Calculated properties

compound, experiment, functional, elastic stiffness c33 [GPa], elastic stiffness c44 [GPa], elastic stiffness c66 [GPa]
alpha-scandium, "C33 = 106.9 GPa (α, hcp, 300 K), C44 = 27.7 GPa (α, hcp, 300 K), C66 = 29.8 GPa (hcp, 300 K)", r2SCAN, 124, 35.3, 32.8